First-principles data

Within ωB97M-V/SMD//B3LYP-D4, the third intermediate (INT3) in the aqueous cleavage of the Si-Ge bond of SiF3-Ge(GeH3)3, a cluster model of SiGe, by the HF2⁻ anion (3 further explicit waters, etchant at 1 mol/L, associative path; at this point: with the bond broken and a new group on the center) is found to have an IAO net charge q(Si) of the central atom of 2.10 e and a q_IAO(leaving Ge) of -0.41 e.

Within ωB97M-V/SMD//B3LYP-D4, the second TS for breaking the Si-Si bond of SiH(SiH3)2-SiH3 (model cluster for silicon) by F⁻ ion in water (2 further explicit waters, etchant at 1 mol/L, associative path; at this point: Si-Si breaks) is found to have an IAO net charge q(Si) of the central atom of 0.71 e and a q_IAO(leaving Si) of -0.27 e.

Within ωB97M-V/SMD//B3LYP-D4, the third saddle point in the aqueous-phase reaction of F⁻ with the Si-Ge bond of Si(GeH3)(OH)2-GeH3 (SiGe cluster model) (6 further explicit waters, etchant at 1 mol/L, associative path; at this point: H transfer) is found to have an IAO net charge q(Si) of the central atom of 1.59 e and a q_IAO(leaving Ge) of -0.15 e.

Within ωB97M-V/SMD//B3LYP-D4, the second transition state in the aqueous cleavage of the Si-Si bond of SiH2-Si on an edge of a ten-atom cage cut from silicon and capped with H, as on a (100) face (a cluster model of silicon) by NH2O⁻ (3 further explicit waters, etchant at 1 mol/L, associative path; at this point: Si-Si breaks) is found to have an IAO net charge q(Si) of the central atom of 0.85 e and a q_IAO(leaving Si) of -0.41 e.